Computed values

With r2SCAN meta-GGA, we obtain for YTaO₄ (I4₁md) (at the lattice parameters of ScTaO₄) a reciprocal of the direction-averaged inverse hole effective mass of 2.317 m0. Calculations on tausonite (SrTiO₃) with DFT (PBE) (remark: doubtful) yield a reciprocal of the direction-averaged inverse hole effective mass of 1.177 m0. Calculations on MgTa2O6 (P42/mnm) (at 16 GPa) with revPBE yield a reciprocal of the direction-averaged inverse hole effective mass of 1.764 m0. With rSCAN, we obtain for Hf₂TiO₆ (Immm) (remark: doubtful) a reciprocal of the direction-averaged inverse hole effective mass of 0.665 m0. With vdW-DF2, we obtain for CdI2-type MgI₂ (ε_biax = +2.4% in the (0001) plane, all other strains zero) a reciprocal of the direction-averaged inverse hole effective mass of 0.638 m0, an E_strained − E_unstrained of 7.753 meV per atom and an average in-plane normal stress (+ tensile, − compressive) of 1.406 GPa. With GLLB-SC, we obtain for ZrGeSi₂O₈ (C2/m) (ε_biax = +2.4% in the (001) plane, all other strains zero) a reciprocal of the direction-averaged inverse hole effective mass of 1.796 m0. Calculations on sulvanite-type Cu₃TaSe₄ (+1.6% strain applied along the [111] axis) with DFT (PBEsol) yield a reciprocal of the direction-averaged inverse hole effective mass of 0.607 m0, an E_strained − E_unstrained of 0.896 meV per atom and a σ (uniaxial, tension positive) of 0.826 GPa. With PW91, we obtain for ordered SrZr₀.₅Hf₀.₅O₃ (P4mm) (remark: doubtful) a reciprocal of the direction-averaged inverse hole effective mass of 1.367 m0. With r2SCAN meta-GGA, we obtain for BaSrHf2O6 (P4/mmm) (-1% uniaxial strain along [110]) (remark: doubtful) a reciprocal of the direction-averaged inverse hole effective mass of 1.258 m0. Calculations on ordered GaTe₀.₂₅Se₀.₅S₀.₂₅ (P3m1) with DFT-LDA yield a reciprocal of the direction-averaged inverse hole effective mass of 0.229 m0. Calculations on BePbF₄ (Pnma) with LAK (remark: doubtful) yield a reciprocal of the direction-averaged inverse hole effective mass of 2.185 m0. Calculations on CaCu₂O₄ (I4₁/a) (biaxial ε∥ = -1.5%, (001) plane) with DFT (PBEsol) (remark: doubtful) yield a reciprocal of the direction-averaged inverse hole effective mass of 4.014 m0. Calculations on Na₃AgO₃ (P4₂/mnm) with DFT (PBEsol) (remark: doubtful) yield a reciprocal of the direction-averaged inverse hole effective mass of 2.924 m0. With DFT (PBE), we obtain for GeSi₂C₃ (P6₃mc) (biaxial ε∥ = -2.4%, (112̄0) plane) a reciprocal of the direction-averaged inverse hole effective mass of 0.592 m0, an E_strained − E_unstrained of 20.47 meV per atom and an average in-plane normal stress (+ tensile, − compressive) of -12.61 GPa. With r2SCAN meta-GGA, we obtain for ordered Hf₀.₂₅Zr₀.₅Ti₀.₂₅O₂ (C222) (under uniaxial strain of -3% in the [100] direction, other dimensions fixed) (remark: doubtful) a reciprocal of the direction-averaged inverse hole effective mass of 3.036 m0. With DFT (PBE), we obtain for Mg2Cd6S3Se5 (Cm) (+2% biaxial strain in the (001) plane, other dimensions held) a reciprocal of the direction-averaged inverse hole effective mass of 0.347 m0, an E_strained − E_unstrained of 6.326 meV per atom and an average in-plane normal stress (+ tensile, − compressive) of 1.971 GPa.